We ran rev-vdW-DF2 on TaMoO4 (Pm) and found that its mean distance from the O site to its 3 nearest neighbours is 2.058 Å.
We ran PBE+D3(BJ) on gallium niobate (P2/m) and found that its mean distance from the O site to its 3 nearest neighbours is 2.025 Å.